Computed values

Cs2ThAu2Se4 in C2/m, monoclinic by DFT-r2SCAN => average nearest-neighbor distance at the 11-coordinate Cs site 3.887 Å